{"formula": "gaseous BMe2(CH2tBu)", "xc": "PBE0-D3(BJ)", "shortest center-to-ligand B-C distance [Å]": 1.570, "d_max(B-C), center to ligand [Å]": 1.574, "q_IAO of the central B [e]": 0.38, "q(B) of the central atom from Bader analysis [e]": 2.00}
{"formula": "bare W(110)", "case": "surface W atom (bonded to 10 W, and to N of the adsorbate; 0.1 Å above the adsorbate-free surface's top heavy atom) beside intact adsorbed pyridine, coverage 0.88 per nm²", "xc": "r2SCAN ΔSCF on r2SCAN+rVV10 geometries", "remark": "its lab check passed, but had no case like this", "BE(W 4f7/2) relative to the Fermi edge with single-line experimental calibration [eV]": 31.45, "E_B(W 4f7/2) − E_B(substrate W 4f7/2) [eV]": 0.06, "W 4f7/2 initial-state shift vs. the substrate line [eV]": 0.16, "W 4f7/2 final-state shift vs. the substrate line [eV]": -0.10}
{"formula": "CsCl-type NiAl(110) / about 10 Å of melt-quenched Ti2ON / CsCl-type NiAl(110) junction", "case": "most stable of 3 small samples, stacking sequence given bottom to top, close-packed rows aligned", "xc": "LDA + Landauer transport", "remark": "the same calculation in r2SCAN missed its lab check on sharp joins of pure metals; a learned potential made the glass; its magnetic state is unsure", "AR [fΩ m²]": 3.95, "mean probability of electron backscattering at the interface [%]": 80.6, "area-normalized Landauer conductance [×10¹⁵ S/m²]": 0.2039}
{"formula": "GaH(OH)⁺ + OH + 2e⁻ channel in electron ionization of gas-phase GaH(OH)2", "xc": "ωB97M-V//ωB97X-D3(BJ)", "remark": "not checked against measurements", "thermochemical reaction threshold ΔE(0 K) [eV]": 11.67}